## interstitial H in amorphous In-Ga-Zn oxide (In:Ga:Zn = 5:1:6)
DFT-r2SCAN results
remark: a learned potential made the glass; not checked against measurements; the RPA puts such levels lower in energy
standard deviation over samples of the transition level (+1/-1, between each charge's most stable site, counting only the hydride at -1): 0.11 eV